First-principles data

Formula, Case, Functional, Remark, Deformation energy of the surface [eV], Adsorbate distortion energy [eV], Interaction energy between the deformed adsorbate and the deformed surface [eV], Nonlocal vdW term of the adsorption energy [eV]
"SiMe3(NMe2) adsorbed on Si0.5Ge0.5(100)-(2×1), with one Cl on each dimer atom", "coverage 0.82 per nm², intact", r2SCAN+rVV10, one random arrangement of the alloy, 0.00, 0.00, -0.49, -0.32